Simulation summary

Within vdW-DF2, WF6 on the unpassivated, W-terminated (0001) surface of WC (1.14 intact molecules per nm²) (remark: at best metastable, as a reacted form is lower in r2SCAN+rVV10) is found to have a shortest F_ads–W_surf bond distance of 2.15 Å.